DFT results

When one Mg atom on suspended single-layer 1T-ZrS$_{2}$ with a closest-spaced pair of V_S, one per face (saddle-point geometry for through-sheet diffusion) is calculated with r²SCAN+rVV10 (remark: the spin state depends on the k-mesh), the m$_{Hirshfeld}$(Mg) is 0.00 μB and the net magnetic moment (spin) is 0 μB.
When one Mg atom on free-standing pristine monolayer 1T-HfSe2 (where it lands) is calculated with r²SCAN+rVV10 (remark: the spin state depends on the k-mesh), the m$_{Hirshfeld}$(Mg) is 0.02 μB and the net magnetic moment (spin) is 2 μB.
We ran r²SCAN+rVV10 on single Mg atom on freestanding 1T-HfS$_{2}$ monolayer with one S vacancy in the top S layer (saddle-point geometry for through-sheet diffusion) (remark: the spin state depends on the k-mesh) and found that its m$_{Hirshfeld}$(Mg) is 0.00 μB and its net magnetic moment (spin) is 0 μB.